oxygen vacancy near the Si₄O₅N₂/Si(001) interface, 4.7 Å into the amorphous Si4O5N2 from interface 1, total charge 0, reaction: among the atoms of Si-Si + a free H atom, a step that forms Si-H / LC-ωPBE (remark: one path at one site in one model; a more direct path may be much lower; a doubtful saddle; no saddle lies above both ends; not checked against measurements) / energy of the transition state relative to the neutral site alone and a free H atom 0.06 eV
O vacancy in the vicinity of the a-InGaZnO₄/a-SiO₂ interface (model no. 2), 5.4 Å into the amorphous SiO2 from interface 1, total charge 0, reaction: Si-Si + a free H atom → Si• + H-Si, or a bridge of H / HISS (remark: one path at one site in one model; a doubtful saddle; no saddle lies above both ends; not checked against measurements) / energy of the transition state relative to the neutral site alone and a free H atom 0.18 eV